crystal & symmetry & functional & result \\
\hline
Ba-Sr-Au compound BaSr$_{2}$Au$_{4}$ & Immm, No. 71 & r²SCAN & stiffness coefficient c$_{11}$ 61.7 GPa; stiffness coefficient c$_{12}$ 35.7 GPa; stiffness coefficient c$_{13}$ 26.5 GPa; stiffness coefficient c$_{22}$ 71.9 GPa; stiffness coefficient c$_{23}$ 40.6 GPa; stiffness coefficient c$_{33}$ 80.4 GPa \\
Hf-Pd-Zn-Al compound Hf$_{3}$Pd$_{2}$ZnAl$_{3}$ & P$\bar{6}$2m, No. 189 & r²SCAN & DOS at E$_{F}$ with SOC 0.44 per eV per atom \\
Hf$_{4}$Bi$_{3}$S (hafnium bismuth sulfide) & Pmmn, No. 59 & r²SCAN+rVV10 & V/N 25.4 Å³ per atom \\
EuPd$_{3}$S$_{4}$ (europium palladium sulfide) & Pm$\bar{3}$n, No. 223 & r²SCAN & Pd–S nearest-neighbor distance 2.37 angstrom; Eu–S nearest-neighbor distance 2.90 angstrom \\
Cr-Rh-Pd-Pt compound CrRhPdPt & P4mm, No. 99 & r²SCAN & V/N 14.2 Å³ per atom \\
langasite-type TaFe$_{3}$Sr$_{3}$Si$_{2}$O$_{14}$ & - & r²SCAN+U shifted to the HSE06 gap & direct absorption onset at α = 1 μm⁻¹ 4.37 eV; theoretical absorption onset energy minus bandgap 0.26 eV; direct absorption onset at α = 10 μm⁻¹ 4.74 eV; absorption coefficient at 589 nm from direct transitions 0.00 per μm; ideal PCE at 0.5 μm absorber thickness (direct transitions only) 0.0 % \\
Ni-Rh-Pt compound NiRh$_{2}$Pt & I$\bar{4}$m2, No. 119 & r²SCAN & average Bader charge of Ni 0.35 e; average Bader charge of Rh 0.03 e; average Bader charge of Pt -0.41 e \\
Y-Co-Cu compound Y$_{12}$Co$_{6}$Cu & Im$\bar{3}$, No. 204 & r²SCAN & net magnetization 0.13 μ_B/atom \\
CeCN$_{2}$Br & P2$_{1}$/m, No. 11 & r²SCAN & energy above the convex hull 0.0 meV per atom; E$_{coh}$ 5.76 eV/atom; mass density 5.19 g/cc \\
Ti2NbAuC & P4/mmm & r²SCAN & mean imaginary dielectric constant ε₂ due to interband transitions at wavelengths of 800 to 2500 nm 25 \\
Li-Hf-Al compound LiHf$_{2}$Al$_{9}$ & P4/mmm, No. 123 & r²SCAN & Hf 5d electron count per atom (filled states) 3.6; band center ε_5d − E$_{F}$ of occupied Hf states -2.83 eV; Al 3p electron count per atom (filled states) 2.2; band center ε_3p − E$_{F}$ of occupied Al states -4.00 eV \\
CaMgSi & P4/nmm & r²SCAN shifted to the HSE06 gap & long-wavelength refractive index 3.91; electronic part of the relative permittivity (ε$_{el}$) 15.3; index of refraction at 589 nm 5.42; birefringence Δn at long wavelengths 0.185; optical birefringence at 589 nm 0.345; direct absorption onset at α = 1 μm⁻¹ 0.57 eV \\
Y-Au-Ga compound YAu$_{2}$Ga$_{3}$ & C2/m, No. 12 & r²SCAN & DOS at E$_{F}$ with SOC 0.34 per eV per atom \\
C6H17Cl3GeO2P2 & P-1 & r²SCAN+rVV10 & electron effective mass 6.80 mₑ \\
SrSc$_{2}$Se$_{4}$O$_{12}$ & P$\bar{1}$, No. 2 & r²SCAN & V/N 15.2 Å³ per atom \\
AcHgH2F8 & P-1 & r²SCAN & density of states effective mass for electrons 16 mₑ; effective conduction band density of states (300 K) 1.6e+21 cm^-3; energy separation to the next conduction band of the same spin 3.57 eV; m$_{h}$ 8.4 mₑ; hole DOS effective mass 9.2 mₑ; VB effective density of states at 300 K 7e+20 cm^-3 \\